Q: What does r2SCAN+SOC give for conduction electrons in orthorhombic CsCdAuS2 in No. 67?
A: The Seebeck coefficient S at T = 900 K and doping concentration 1e+18 cm⁻³ is -623 μV K⁻¹, the Seebeck coefficient S at T = 900 K and doping concentration 1e+19 cm⁻³ is -425 μV K⁻¹, the Seebeck coefficient S at T = 900 K and doping concentration 1e+20 cm⁻³ is -234 μV K⁻¹ and the Seebeck coefficient S at T = 900 K and doping concentration 1e+21 cm⁻³ is -77 μV K⁻¹.

Task: estimate the HSE06+SOC result for conduction electrons in orthorhombic ScNbPt2Sn2 in No. 31.
Answer: Seebeck coefficient S at T = 900 K and doping concentration 1e+18 cm⁻³ -298 μV K⁻¹, Seebeck coefficient S at T = 900 K and doping concentration 1e+19 cm⁻³ -504 μV K⁻¹, Seebeck coefficient S at T = 900 K and doping concentration 1e+20 cm⁻³ -322 μV K⁻¹ and Seebeck coefficient S at T = 900 K and doping concentration 1e+21 cm⁻³ -154 μV K⁻¹

Q: What does r2SCAN+SOC give for conduction electrons in orthorhombic MgZnPtO4 in No. 74?
A: The Seebeck coefficient S at T = 900 K and doping concentration 1e+18 cm⁻³ is -678 μV K⁻¹, the Seebeck coefficient S at T = 900 K and doping concentration 1e+19 cm⁻³ is -481 μV K⁻¹, the Seebeck coefficient S at T = 900 K and doping concentration 1e+20 cm⁻³ is -298 μV K⁻¹ and the Seebeck coefficient S at T = 900 K and doping concentration 1e+21 cm⁻³ is -149 μV K⁻¹.

Task: estimate the r2SCAN+SOC result for holes in the valence band of orthorhombic Cs2Te5 in No. 63 (remark: The undoped crystal's own electrons and holes change the coefficient by 10 μV/K or more up to 10¹⁸ per cm³ at 600 K and up to 10¹⁹ at 900 K, and the second set's often at heavier doping and lower temperature too. Those values, of which some even have their sign reversed, hang on the gap, and on giving electrons and holes the same relaxation time. r2SCAN usually makes a gap too narrow. HSE06 gives these bands a gap of 0.83 eV).
Answer: Seebeck coefficient S at T = 900 K and doping concentration 1e+18 cm⁻³ -134 μV K⁻¹, Seebeck coefficient S at T = 900 K and doping concentration 1e+19 cm⁻³ 191 μV K⁻¹, Seebeck coefficient S at T = 900 K and doping concentration 1e+20 cm⁻³ 232 μV K⁻¹ and Seebeck coefficient S at T = 900 K and doping concentration 1e+21 cm⁻³ 105 μV K⁻¹

Q: What does r2SCAN+SOC give for conduction electrons in rhombohedral Cs4PbCl6 in No. 167 (remark: The electrons are so heavy that they may hop rather than move in bands, which the calculation assumes)?
A: The Seebeck coefficient S at T = 900 K and doping concentration 1e+18 cm⁻³ is -727 μV K⁻¹, the Seebeck coefficient S at T = 900 K and doping concentration 1e+19 cm⁻³ is -528 μV K⁻¹, the Seebeck coefficient S at T = 900 K and doping concentration 1e+20 cm⁻³ is -329 μV K⁻¹ and the Seebeck coefficient S at T = 900 K and doping concentration 1e+21 cm⁻³ is -115 μV K⁻¹.

Q: What does HSE06+SOC give for conduction electrons in rhombohedral GaAlF6 in No. 148?
A: The Seebeck coefficient S at T = 900 K and doping concentration 1e+18 cm⁻³ is -563 μV K⁻¹, the Seebeck coefficient S at T = 900 K and doping concentration 1e+19 cm⁻³ is -366 μV K⁻¹ and the Seebeck coefficient S at T = 900 K and doping concentration 1e+20 cm⁻³ is -179 μV K⁻¹.

Task: estimate the r2SCAN+SOC result for holes in the valence band of orthorhombic K3Y(BO3)2 in No. 58.
Answer: Seebeck coefficient S at T = 900 K and doping concentration 1e+18 cm⁻³ 746 μV K⁻¹, Seebeck coefficient S at T = 900 K and doping concentration 1e+19 cm⁻³ 548 μV K⁻¹, Seebeck coefficient S at T = 900 K and doping concentration 1e+20 cm⁻³ 350 μV K⁻¹ and Seebeck coefficient S at T = 900 K and doping concentration 1e+21 cm⁻³ 158 μV K⁻¹

Q: What does HSE06+SOC give for conduction electrons in tetragonal K2PtCl4 in No. 123?
A: The Seebeck coefficient S at T = 900 K and doping concentration 1e+18 cm⁻³ is -675 μV K⁻¹, the Seebeck coefficient S at T = 900 K and doping concentration 1e+19 cm⁻³ is -477 μV K⁻¹, the Seebeck coefficient S at T = 900 K and doping concentration 1e+20 cm⁻³ is -282 μV K⁻¹ and the Seebeck coefficient S at T = 900 K and doping concentration 1e+21 cm⁻³ is -106 μV K⁻¹.

Q: What does HSE06+SOC give for conduction electrons in orthorhombic Ag2GeS3 in No. 36?
A: The Seebeck coefficient S at T = 900 K and doping concentration 1e+18 cm⁻³ is -444 μV K⁻¹, the Seebeck coefficient S at T = 900 K and doping concentration 1e+19 cm⁻³ is -252 μV K⁻¹ and the Seebeck coefficient S at T = 900 K and doping concentration 1e+20 cm⁻³ is -97 μV K⁻¹.

Q: What does HSE06+SOC give for holes in the valence band of rhombohedral GaGeS in No. 166?
A: The Seebeck coefficient S at T = 900 K and doping concentration 1e+18 cm⁻³ is 343 μV K⁻¹, the Seebeck coefficient S at T = 900 K and doping concentration 1e+19 cm⁻³ is 345 μV K⁻¹ and the Seebeck coefficient S at T = 900 K and doping concentration 1e+20 cm⁻³ is 175 μV K⁻¹.

Q: What does HSE06+SOC give for holes in the valence band of monoclinic LaAs2 in No. 14?
A: The Seebeck coefficient S at T = 900 K and doping concentration 1e+18 cm⁻³ is -1 μV K⁻¹, the Seebeck coefficient S at T = 900 K and doping concentration 1e+19 cm⁻³ is 151 μV K⁻¹, the Seebeck coefficient S at T = 900 K and doping concentration 1e+20 cm⁻³ is 210 μV K⁻¹ and the Seebeck coefficient S at T = 900 K and doping concentration 1e+21 cm⁻³ is 82 μV K⁻¹.

Task: estimate the HSE06+SOC result for holes in the valence band of orthorhombic SrCa3Ge2 in No. 26.
Answer: Seebeck coefficient S at T = 900 K and doping concentration 1e+18 cm⁻³ 259 μV K⁻¹, Seebeck coefficient S at T = 900 K and doping concentration 1e+19 cm⁻³ 434 μV K⁻¹, Seebeck coefficient S at T = 900 K and doping concentration 1e+20 cm⁻³ 250 μV K⁻¹ and Seebeck coefficient S at T = 900 K and doping concentration 1e+21 cm⁻³ 104 μV K⁻¹

Q: What does HSE06+SOC give for conduction electrons in rhombohedral KBS2 in No. 167?
A: The Seebeck coefficient S at T = 900 K and doping concentration 1e+18 cm⁻³ is -777 μV K⁻¹, the Seebeck coefficient S at T = 900 K and doping concentration 1e+19 cm⁻³ is -578 μV K⁻¹, the Seebeck coefficient S at T = 900 K and doping concentration 1e+20 cm⁻³ is -380 μV K⁻¹ and the Seebeck coefficient S at T = 900 K and doping concentration 1e+21 cm⁻³ is -176 μV K⁻¹.

Task: estimate the HSE06+SOC result for conduction electrons in tetragonal LaMgSn2 in No. 121.
Answer: Seebeck coefficient S at T = 900 K and doping concentration 1e+18 cm⁻³ 12 μV K⁻¹, Seebeck coefficient S at T = 900 K and doping concentration 1e+19 cm⁻³ 12 μV K⁻¹, Seebeck coefficient S at T = 900 K and doping concentration 1e+20 cm⁻³ 10 μV K⁻¹ and Seebeck coefficient S at T = 900 K and doping concentration 1e+21 cm⁻³ 7 μV K⁻¹

Task: estimate the HSE06+SOC result for holes in CuMg14AlO16 in P4/mmm.
Answer: Seebeck coefficient S at T = 900 K and doping concentration 1e+18 cm⁻³ 734 μV K⁻¹, Seebeck coefficient S at T = 900 K and doping concentration 1e+19 cm⁻³ 535 μV K⁻¹, Seebeck coefficient S at T = 900 K and doping concentration 1e+20 cm⁻³ 335 μV K⁻¹ and Seebeck coefficient S at T = 900 K and doping concentration 1e+21 cm⁻³ 125 μV K⁻¹

Q: What does HSE06+SOC give for holes in the valence band of monoclinic BaPt4As6 in No. 15?
A: The Seebeck coefficient S at T = 900 K and doping concentration 1e+18 cm⁻³ is 89 μV K⁻¹, the Seebeck coefficient S at T = 900 K and doping concentration 1e+19 cm⁻³ is 417 μV K⁻¹, the Seebeck coefficient S at T = 900 K and doping concentration 1e+20 cm⁻³ is 260 μV K⁻¹ and the Seebeck coefficient S at T = 900 K and doping concentration 1e+21 cm⁻³ is 95 μV K⁻¹.